Calculated properties

With r2SCAN-D4//ωB97X-D3(BJ), we obtain for gaseous Cr(CO)4(OH2) (name: aquatetracarbonylchromium) (remark: not checked against measurements; the double hybrid and the other functionals disagree; a ground state's spin is unsure) an adiabatic IE of 7.58 eV.